Q: What does PBEsol give for AlB2-type NbB2 (space group P6/mmm)?
A: The electronic density of states near the Fermi level (within about 0.4 eV) is 0.321 states/eV per atom.

Q: What does LDA give for a neutral Pd-on-In antisite in Ba2Pd3In (space group R-3m) (24-atom cell)?
A: The electronic density of states near the Fermi level (within about 0.4 eV) is 0.439 states/eV per atom.